Computed values

Task: estimate the LAK on r2SCAN geometries result for an In atom (bonded to 6 O; 3.78 Å from the defect) at an O vacancy (charge 0; the missing O was bonded to 1 In and 2 Zn; nearest metals In at 1.2 Å, Zn at 1.8 Å, Zn at 1.8 Å, In at 3.4 Å and Zn at 3.5 Å) in In-Zn-O in the amorphous phase (In:Zn at. ratio 1:1) (remark: such values missed their lab check, which had only other elements; a learned potential made the glass).
Answer: C_Q(¹¹⁵In) 143 MHz

Q: What does hybrid DFT (HSE06) give for Mo on In's site next to a vacancy of In in bixbyite In2O3 [Ia-3] (on the In site with 6 O neighbours at a mean 2.18 Å and the In site with 6 O neighbours at a mean 2.19 Å, net spin 1 μB at charge +1 and 0 μB at charge 0) (remark: one charge is never the lowest (negative U))?
A: The total mass-weighted distortion ΔQ (+1/0) is 2.94 amu^½ Å and the maximum atomic displacement between charge states +1 and 0 is 0.17 Å.

Task: estimate the PBE0-D3(BJ)/SMD//B3LYP-D4 result for the aqueous cleavage of the Si-O bond of SiF3-OGa(OH)2(H2O) (a cluster model of a silicate of Ga) by water (3 further explicit waters, in pure water, associative path) (remark: this method missed its lab check; the change with temperature is unreliable; the metal has fewer neighbors than in many solids, so may react far more easily than its film; the metal may hold too few waters; forms with a further bridge, which can be much lower, were left out).
Answer: base-10 logarithm of the per-bond Eyring rate (s⁻¹) in neat water at 80 °C 6.5 and base-10 logarithm of the per-bond Eyring rate (s⁻¹) in neat water at 160 °C 7.6

Q: What does r2SCAN ΔSCF give for a Ga atom (neighbours O at 1.88, 1.92, 1.93 and 1.94 Å; H at 1.69 Å; nearest metal Ga at 2.80 Å; 1.69 Å from the defect) at an O vacancy holding one H (charge +1; as H on metal; the missing O was bonded to 4 Ga; nearest metals Ga at 1.9 Å, Ga at 2.1 Å, Ga at 2.5 Å, Ga at 2.7 Å and Ga at 3.0 Å) in In-Ga-O in the amorphous phase (In:Ga at. ratio 1:5) (remark: not checked against measurements; a learned potential made the glass; the structure isn't a minimum in HSE06; includes a lasting rearrangement of the glass; without the cell's charged background, about 0.2 eV higher per unit of positive charge)?
A: The Ga 2p core-level binding energy shift relative to the Ga average in the defect-free film is -0.09 eV.

Q: What does r2SCAN ΔSCF give for a complex of aluminum-site zinc and aluminum-site lanthanum in alpha-Al2O3 (charge -1, atom: O with 2 Al at 1.78 to 1.88 Å, 1 Zn at 2.07 Å and 1 La at 2.12 Å, 2.1 Å from the defect) (remark: such values missed their lab check)?
A: The O 1s core-level shift relative to the perfect crystal is -1.51 eV, the O 1s initial-state CLS vs. defect-free bulk is -1.19 eV and the final-state term of the O 1s CLS (referenced to the defect-free bulk) is -0.32 eV.

Task: estimate the PBE0-D3(BJ)//ωB97X-D3(BJ) result for the gas-phase dissociative ionization e⁻ + Y(NH2)(NEtMe)2 → Y(NH2)(NEtMe)⁺ (rearranged) + NEtMe + 2 e⁻ (remark: not checked against measurements).
Answer: thermodynamic energy threshold E_thr at 0 K 8.53 eV

Q: What does hybrid DFT (HSE06) give for zirconium-site ruthenium in ZrSiO4 [I4_1/amd, #141]?
A: The minimum Ru–O interatomic distance in charge state -1 is 2.19 Å, the off-center distance of the Ru dopant, charge state -1 is 0.00 Å, the minimum Ru–O interatomic distance in charge state -2 is 2.24 Å, the off-center distance of the Ru dopant, charge state -2 is 0.00 Å, the minimum Ru–O interatomic distance in charge state -4 is 2.09 Å and the off-center distance of the Ru dopant, charge state -4 is 0.75 Å.

Q: What does LC-ωPBE-D3(BJ)/SMD//B3LYP-D4 give for the Si–O cleavage reaction Si(CH3)(OH)2–OSi(OH)3 + HF + HCl in water (cluster model of low-k OSG) (with 3 extra waters treated explicitly, 1 mol L⁻¹ preassembled etchant, via an associative path other than the lowest path identified) (remark: this method missed its lab check)?
A: The Gibbs free energy barrier at 25 °C (largest rise from the reactants or any preceding minimum) is 58.0 kJ mol⁻¹.